Simulation summary

HSE06+D3 gives InCl [No. 63] a formation energy of -0.9 eV/atom. As measured, InCl (P213) has a formation enthalpy of -186.2 kJ/mol (298.15 K).

GGA-PBE gives Al$_2$Os$_3$La [No. 191] a formation energy of -0.2 eV/atom.

r²SCAN predicts that AlO$_2$H [No. 31] has a formation energy of -2.5 eV/atom. In experiments on Al2O3(H2O) (boehmite, Cmcm), the formation enthalpy is -1980.7 kJ/mol (298 K).

r²SCAN predicts that Al$_4$Pd$_3$Ru [No. 229] has a formation energy of -0.9 eV/atom.

r²SCAN+D4 predicts that HoN$_3$O$_9$ [No. 14] has a formation energy of -1.1 eV/atom.

r²SCAN+D4 predicts that Te$_2$O$_3$F$_2$ [No. 31] has a formation energy of -1.5 eV/atom.

r²SCAN+rVV10 predicts that I [No. 63] has a formation energy of 0.0 eV/atom.

r²SCAN predicts that Ta2Re [P-3m1] has a formation energy of -0.3 eV/atom.

r²SCAN gives ScCr3Se4S2 [P-1] a formation energy of -1.2 eV/atom.

r²SCAN predicts that Be$_2$BrF$_3$ [No. 4] has a formation energy of -2.9 eV/atom.

r²SCAN predicts that AuTi$_3$B$_4$ [No. 187] has a formation energy of -0.9 eV/atom.

GGA-PBE predicts that BeOsCaH$_6$ [No. 156] has a formation energy of -0.3 eV/atom.